Calculated properties

LDA predicts that USn3 (No. 123) has a DOS within ~0.4 eV of EF of 1.687 states/eV per atom and a largest single-site spin moment (m_max) of 1.625 μB. PBEsol gives Sc2Ti2Ni7Pd5 (No. 121) (under biaxial strain of -3% in the (001) plane) a DOS within ~0.4 eV of EF of 0.691 states/eV per atom, a strain energy of 20.48 meV/atom and an average in-plane stress (tensile positive) of -8.894 GPa. mBEEF gives Sc5HfN5 (C2/m) a DOS within ~0.4 eV of EF of 0.284 states/eV per atom. PBEsol predicts that Ir8Li3ZnGe4 (No. 139) has a DOS within ~0.4 eV of EF of 0.238 states/eV per atom, a G_VRH of 90.77 GPa, a Hill Young's modulus EH of 237.4 GPa, a second-order elastic constant C11 of 359.1 GPa, a second-order elastic constant C12 of 158.2 GPa and a second-order elastic constant C13 of 121.9 GPa. PBEsol predicts that ordered Hf0.5Zr0.5Nb3N4 (No. 69) has a DOS within ~0.4 eV of EF of 0.424 states/eV per atom. PBEsol gives CaIrRhO6 (No. 162) (at the lattice parameters of SrIrRhO6) a DOS within ~0.4 eV of EF of 0.743 states/eV per atom, a spin polarization near the Fermi level of 6.12 % and a largest single-site spin moment (m_max) of 0.637 μB. r2SCAN predicts that MnF3 (No. 221) ((110)-layered antiferromagnetic order) has a DOS within ~0.4 eV of EF of 0.382 states/eV per atom and a largest single-site spin moment (m_max) of 3.363 μB. In the lab, MnF3 (monoclinic, C2/c) shows an ordered moment of 4 μB (for Mn, neutron diffraction). r²SCAN+SOC gives ordered WMo2Al0.5Ga0.5 (No. 1) a DOS within ~0.4 eV of EF of 0.418 states/eV per atom. r2SCAN gives Ti3MoCo2 (No. 164) a DOS within ~0.4 eV of EF of 0.526 states/eV per atom, a spin polarization near the Fermi level of 24.02 % and a largest single-site spin moment (m_max) of 1.179 μB. vdW-DF2 predicts that VFe5S8 (No. 6) (-2.4% (001) biaxial strain, out-of-plane dimension fixed) has a DOS within ~0.4 eV of EF of 0.715 states/eV per atom. SOGGA gives BaSrCaFeS6 (P42/mmc) a DOS within ~0.4 eV of EF of 0.755 states/eV per atom, a spin polarization near the Fermi level of -39.73 % and a largest single-site spin moment (m_max) of 1.923 μB. SCAN predicts that VPd (No. 123) has a DOS within ~0.4 eV of EF of 0.898 states/eV per atom. LDA gives AlGaNAs (Pmm2) (Pmm2 order with 67% unlike pairs) a DOS within ~0.4 eV of EF of 0.147 states/eV per atom. LDA predicts that Ag2Sb2MnTe6 (No. 12) has a DOS within ~0.4 eV of EF of 0.432 states/eV per atom, a spin polarization near the Fermi level of 31.49 % and a largest single-site spin moment (m_max) of 3.577 μB. r2SCAN gives InPbBi (No. 62) (remark: doubtful) a DOS within ~0.4 eV of EF of 0.462 states/eV per atom. PBEsol predicts that MnSe (No. 63) (at the lattice parameters of TiSe) has a DOS within ~0.4 eV of EF of 0.928 states/eV per atom, a spin polarization near the Fermi level of -13.69 % and a largest single-site spin moment (m_max) of 3.435 μB. r2SCAN predicts that Nb2SeS (Cm) has a DOS within ~0.4 eV of EF of 0.613 states/eV per atom. r²SCAN+SOC predicts that ordered Hf0.75Ti0.25TaSi (No. 38) (under biaxial strain of +1% in the (001) plane) has a DOS within ~0.4 eV of EF of 0.511 states/eV per atom. PBEsol gives TiNb11 (No. 71) a DOS within ~0.4 eV of EF of 1.431 states/eV per atom. r²SCAN+D3(BJ) gives Ba2SrZn3In9 (No. 42) a DOS within ~0.4 eV of EF of 0.316 states/eV per atom. rev-vdW-DF2 gives Ti2SnPtTe8 (No. 10) a DOS within ~0.4 eV of EF of 0.612 states/eV per atom. PBEsol gives NiSi (No. 15) a DOS within ~0.4 eV of EF of 0.377 states/eV per atom and a relative energy vs. Pmmn ordering of 130.5 meV/atom. SOGGA predicts that La2CuP2O (No. 12) (under biaxial strain of -1.5% in the (001) plane) has a DOS within ~0.4 eV of EF of 0.172 states/eV per atom. PBEsol predicts that LiMoPO (No. 51) (at the lattice parameters of LiMnPO) has a DOS within ~0.4 eV of EF of 0.584 states/eV per atom.